r2SCAN+D3(BJ) run on lanthanum copper oxyselenide (P4/nmm), -1.5% (110) biaxial strain, out-of-plane dimension fixed finished: electron effective mass = 0.54 electron masses
DFT-LDA run on Ga2ScAlO6 (P1) finished: electron effective mass = 0.35 electron masses
GGA-PBE run on dirubidium telluride (P63/mmc) finished: electron effective mass = 0.23 electron masses
GGA-PBEsol run on AlBaGeH (P3m1) finished: electron effective mass = 0.25 electron masses
optB86b-vdW run on NbTaMgO6 (P-421m) finished: electron effective mass = 1.68 electron masses
GGA-PBEsol run on GaCu2ScO4 (P312), +3% (0001) biaxial strain, out-of-plane dimension fixed finished: electron effective mass = 0.60 electron masses
optB88-vdW run on titanium(IV) oxide (P6222), +2% (10-10) biaxial strain, out-of-plane dimension fixed (remark: doubtful) finished: electron effective mass = 1.20 electron masses; vs measured: unstrained TiO2 (anatase, I41/amd): electron mass = 1 m_e (single crystal)
GLLB-SC run on Mg3AsH3 (Pm-3m) finished: electron effective mass = 0.32 electron masses